Crystal  Space group  System  Theory  Result
SrPdTeO6  P312, #149  native Pd interstitial  the study of a defect (r2SCAN, against HSE06's band edges)  defect formation energy (DFE) with EF at the center of the band gap, under defect-favoring growth conditions 1.95 eV; midgap interstitial formation energy E_form relative to the elemental phase 1.54 eV
Sb2AsSe2  C2/m, #12  -  r2SCAN+D4  magnetic moment 0.00 μB per atom
La-Rh-Cu compound LaRh3Cu2  P6/mmm, #191  -  r2SCAN+rVV10  shear modulus G 65 GPa; Young's modulus (Y) 171 GPa
B82-Zr2Al (11-20) surface  P63/mmc, #194  -  r2SCAN+rVV10  specific surface energy 1.98 J m-2